With r²SCAN, we obtain for interstitial hydrogen at the commensurate Ru(0001)/Al$_{3}$Sc(111) interface (area per solute 0.87 nm², surface cell ratio 3:13, relative rotation 16.1°, residual Ru strain 2.7% / 2.7%) (remark: not checked against measurements; an idealized interface, with no sites tried inside the Ru; the conductor would break within itself first) a free-surface segregation energy (interstitial, bulk Al$_{3}$Sc reference, solute on the Al$_{3}$Sc fracture face, negative = binding) of -1.24 eV.

With scalar-relativistic MP2, we obtain for the oxygen–tantalum neutral-atom pair in isolation (lowest electronic state obtained, classical binary collision, repulsive part of the potential only, energy in the centre-of-mass frame) (remark: not checked against measurements) a momentum-transport cross section for collisions at 100 eV of 2.68 Å², a momentum-transport cross section for collisions at 300 eV of 1.71 Å², a momentum-transport cross section for collisions at 1000 eV of 0.905 Å² and a momentum-transport cross section for collisions at 3000 eV of 0.441 Å².